{"formula": "HfSnS₂Te₂", "sg": "P3̄m1", "case": "neutral V_Sn defect, vs. pure elements, 24 atoms/cell", "xc": "MACE-MPA-0 (machine-learned potential)", "remark": "doubtful: it includes the strain energy of another functional's geometry", "formation energy E_f [eV]": 2.77}
{"formula": "InAl3As2Sb2", "sg": "P3m1", "case": "(11-20) surface, 10.6 Å film", "xc": "PBEsol", "conduction band minimum below the vacuum level [eV]": 4.00}
{"formula": "TiCu2", "sg": "P6/mmm", "case": "Zr substituting for Ti, 1 in 9", "xc": "HSE06", "near-Fermi-level density of states (DOS, window half-width ≈ 0.4 eV) [states/eV per atom]": 0.574}
{"formula": "Mg₃Ge₂", "sg": "P4₃2₁2", "case": "(100) face, t_film = 8.0 Å", "xc": "PBEsol", "WF [eV]": 3.82}
{"formula": "Y2RuPt3Ga4", "sg": "P-4m2", "case": "neutral Ru vacancy, 40-atom cell", "xc": "r2SCAN", "near-Fermi-level density of states (DOS, window half-width ≈ 0.4 eV) [states/eV per atom]": 0.467}
{"formula": "Eu₂PBr", "sg": "R3̄m", "case": "(112̄0) face, t_film = 4.2 Å", "xc": "r2SCAN", "remark": "doubtful: it includes the strain energy of another functional's geometry", "surface energy γ [J/m^2]": 0.76}
{"formula": "K₂BiSbS₂Se₂", "sg": "Cm", "xc": "HSE06", "remark": "doubtful: it includes the strain energy of another functional's geometry", "mixing enthalpy with respect to Cm KBiSSe and Cm KSbSSe [meV/atom]": 2.957}
{"formula": "Zr₅TiNbBi", "sg": "Amm2", "xc": "r2SCAN", "density [g/cc]": 7.634, "average distance from each atom to its closest neighbor [Å]": 2.940, "unit-cell edge length a [Å]": 4.679, "b [Å]": 7.490, "unit-cell parameter c [Å]": 10.00, "average distance from Ti to its 10 nearest neighbors [Å]": 3.038}
{"formula": "K₂TiRuO₆", "sg": "Fm3̄m", "xc": "SCAN+rVV10", "near-Fermi-level density of states (DOS, window half-width ≈ 0.4 eV) [states/eV per atom]": 0.423}
{"formula": "YAgAl", "sg": "P6̄m2", "case": "(112̄0) face, t_film = 4.6 Å", "xc": "r2SCAN+D3(BJ)-ATM", "remark": "doubtful: the cells may differ in a second way, such as a distortion that only some of them made, so their differences needn't come from the stated change", "near-Fermi-level density of states (DOS, window half-width ≈ 0.2 eV) [states/eV per atom]": 0.861}
{"formula": "ZrV₂Ga₄", "sg": "I4/mmm", "case": "(101) face, t_film = 8.0 Å", "xc": "r2SCAN", "WF [eV]": 4.66}
{"formula": "Pt₂ZnGa₂", "sg": "P4/mbm", "xc": "PET-OMat-S (machine-learned potential)", "cell volume per atom [Å^3/atom]": 16.2}
{"formula": "ZrGa2-type TiAl₂", "case": "Ru_Ti defect, 1 in every 12 substituted", "xc": "PBEsol", "near-Fermi-level density of states (DOS, window half-width ≈ 0.4 eV) [states/eV per atom]": 0.516}
{"formula": "SnGeSi4", "sg": "P-3m1", "case": "neutral Ge interstitial, 36-atom cell", "xc": "vdW-DF3-opt1", "near-Fermi-level density of states (DOS, window half-width ≈ 0.4 eV) [states/eV per atom]": 0.148}
{"formula": "Zr3Ti3NbN7", "sg": "R3m", "case": "Hf substituting for Zr (site 2 of 3), 16.7% Hf", "xc": "BEEF-vdW", "near-Fermi-level density of states (DOS, window half-width ≈ 0.4 eV) [states/eV per atom]": 0.410}
{"formula": "MnAuCuAl", "sg": "F4̄3m", "xc": "PET-OMat-S (machine-learned potential)", "cell volume per atom [Å^3/atom]": 14.7}